Computed values

Zr3O (R-3c, rhombohedral) was studied in MS0, where its density of states within about 0.4 eV of the Fermi level equals 0.529 states/eV per atom.

Within mBEEF, the (010) surface of In2GaP2Sb (Imm2) (12.5 Å film) is found to have an ionization potential of 5.0 eV.

Within HSE06 hybrid DFT, Co at the Ni position (CoNi) (4-fold site) in Sn4Ni3IrSr2 (P-4m2, tetragonal) (1/12 substitution) is found to have a substitution energy of 0.8 eV.

The (10-10) surface of LaVN2 (P3121) (16.0 Å film) was studied in HSE06 hybrid DFT, where its calculated band gap equals 0.0 eV.

Within vdW-DF2, a neutral Cr-on-In antisite defect (CrIn) in a sheet of CrInS3 (20 atoms per supercell) is found to have a net spin moment of the cell of 15 μB and a largest spin moment on one atom of 2.884 μB.

InMg4Sr2Ge3 (P-4m2, tetragonal) was studied in HSE06 hybrid DFT, where its density of states within about 0.4 eV of the Fermi level equals 0.208 states/eV per atom.

Within OFR2, Re at the Nb position (ReNb) in A15 Nb3Te (1/24 substitution) is found to have a density of states within about 0.4 eV of the Fermi level of 0.555 states/eV per atom.

the Co2Mn (001) surface (Cmcm, orthorhombic) (3.9 Å slab) was studied in r2SCAN meta-GGA, where its calculated band gap equals 0.0 eV.

The (001) surface of CrSbSe (P213) (6.3 Å film) was studied in r2SCAN meta-GGA, where its largest spin moment on one atom equals 3.299 μB.

the Co2Zr3Mg (110) surface (P4/mmm, tetragonal) (4.3 Å slab) was studied in HSE06 hybrid DFT, where its density of states within about 0.2 eV of the Fermi level equals 0.397 states/eV per atom, its spin polarisation near the Fermi level equals -29.20 % and its largest spin moment on one atom equals 1.466 μB.

Within PET-OMat-S (machine-learned potential), B at the C position (BC) (next to 6 Nb) in Al2WNb3C2 (P3m1, trigonal) (1/8 substitution) is found to have a substitution energy of 0.3 eV.

Within DFT (PBEsol), the Pt4Ru5 (001) surface (I4/mmm, tetragonal) (5.7 Å slab) is found to have a surface energy of 3.0 J/m2.

Hf3TiSe6Te2 (P2/m) was studied in rVV10, where its density of states within about 0.4 eV of the Fermi level equals 0.346 states/eV per atom.

Within HSE06 hybrid DFT, the AlIn2ScN4 (11-20) surface (R3m, rhombohedral) (6.3 Å slab) is found to have a calculated smallest direct gap of 0.562 eV.

Within PET-MAD-S 1.6 (machine-learned potential), a neutral Zr vacancy (VZr) in Pt3Zr2Se10 (P-3m1, trigonal) (45-atom supercell, referenced to the pure elements) (remark: doubtful: it includes the strain energy of another functional's geometry) is found to have a formation energy of 7.6 eV.

the SnTaTi (001) surface (I4/mmm, tetragonal) (14.6 Å slab) was studied in HSE06 hybrid DFT, where its calculated band gap equals 0.0 eV.

Within AM05, a (110)-oriented slab of Al5Cu4Rh (slab thickness ca. 9 Å, Miller indices {310} in the underlying cubic lattice, Co substitution at the outermost Cu positions) (remark: doubtful) is found to have a largest spin moment on one atom of 0.001 μB.

Al substituting for Pt in HfPtSi (Pnma) (1 in 8) was studied in HSE06 hybrid DFT, where its substitution energy equals 2.4 eV.

Within r2SCAN+SOC, Ge substituting for P in rock-salt InP (Fm-3m) (1 in 16) is found to have a density of states within about 0.4 eV of the Fermi level of 0.441 states/eV per atom.

Within r2SCAN meta-GGA, Ni at the Pd position (NiPd) in PdIr9W2 (P4/mmm, tetragonal) (1/4 substitution) is found to have a lattice constant a of 3.868 Å, a lattice constant c of 11.54 Å, a mean distance from the doped site to its 12 nearest neighbours of 2.728 Å and a change in volume per atom of -0.488 %.

Pd at the Ni position (PdNi) in Al3CuNiPt3 (R3, rhombohedral) (1/4 substitution) was studied in SevenNet-l3i5 (machine-learned potential), where its substitution energy equals -0.5 eV.

Within r2SCAN+D3(BJ), a 2D sheet of W2NbS5Te (Cm, monoclinic) (1L) is found to have a density of states within about 0.2 eV of the Fermi level of 0.331 states/eV per atom.

A neutral Ir-on-vanadium antisite defect (Ir_V) in RhIr6V (P4/mmm, tetragonal) (32 atoms per supercell) was studied in HSE06 hybrid DFT, where its density of states within about 0.4 eV of the Fermi level equals 0.725 states/eV per atom.

Ag3RbSe2 (P-3m1, trigonal) was studied in HSE06 hybrid DFT, where its shear modulus (Hill average) equals 5.69 GPa, its Young's modulus (Hill average) equals 14.35 GPa, its elastic constant C11 equals 23.87 GPa, its elastic constant C12 equals 9.86 GPa, its elastic constant C13 equals 6.40 GPa and its elastic constant C33 equals 9.19 GPa.

the AgYSe2 (001) surface (P-421m, tetragonal) (4.3 Å slab) was studied in HSE06 hybrid DFT, where its electron affinity equals 3.2 eV.

the Au2Sb (11-20) surface (P63/mmc, hexagonal) (10.4 Å slab) was studied in rev-vdW-DF2 (remark: doubtful), where its density of states within about 0.2 eV of the Fermi level equals 0.539 states/eV per atom.

The (10-11) surface of PtAu8Ag6 (R-3) (11.7 Å film) was studied in HSE06 hybrid DFT, where its calculated band gap equals 0.0 eV.

Within HSE12s, the ZrHfCSb (11-20) surface (P-3m1, trigonal) (6.8 Å slab) is found to have a density of states within about 0.2 eV of the Fermi level of 0.365 states/eV per atom.

Within PET-OMAD-S (machine-learned potential), Bi at the Se position (BiSe) (site 1 of 4) in MoNbTi2Se8 (P1, triclinic) (1/32 substitution) (remark: doubtful: it includes the strain energy of another functional's geometry) is found to have a substitution energy of 1.4 eV.

the Ga3MnY2 (10-10) surface (P63/mmc, hexagonal) (4.8 Å slab) was studied in HSEsol, where its calculated band gap equals 0.0 eV.

Within r2SCAN meta-GGA, the VCo (110) surface (Pm-3m, cubic) (12.1 Å slab) (remark: doubtful) is found to have a mean distance to the nearest neighbour of 2.461 Å, a distance between the film's outermost nuclei of 10.26 Å and a shortest distance between two atoms of 2.404 Å.

Within r2SCAN+SOC, InLa2 (Pnma, orthorhombic) (remark: doubtful: it includes the strain energy of another functional's geometry) is found to have a formation energy of -0.5 eV/atom.